crystal & case & functional & remark & E$_{TS}$ − E$_{IS}$ without zero-point energy [eV] \\
\hline
outward diffusion of N at the Co/Si-terminated CoSi(100) surface & the most weakly bound atom of an adsorbed layer of 10.3 N atoms/nm² (8 per cell), with the others left on the surface, from its most stable site up to 2.15 Å deep to that on the surface & r2SCAN+rVV10 on rescaled rev-vdW-DF2 geometries & not checked against measurements; the slab may have a lower magnetic state; metastable, as a structure with a displaced host atom lies lower; a whole plane shifted sideways, so it may depend on the slab's size; the saddle leads to a state with a displaced host atom; not the effective barrier, as the route passes a lower minimum that would trap the atom & 0.35 \\